the study of doping limits (r²SCAN+rVV10, against HSE06's band edges) predicts that AlCd₂AgTe₄ [I4̄2m] has a p-type Fermi level limit above E_v of 0.37 eV, an n-type doping limit below the CBM of 0.66 eV and a lower of the n-type and p-type doping limits of 0.37 eV.